First-principles data

[r²SCAN+rVV10] ErNiSb(110) on top of SnO2(110): work of separation = 1.86 J/m², shortest distance across = 2.12 Å, interface dipole = -1.85 eV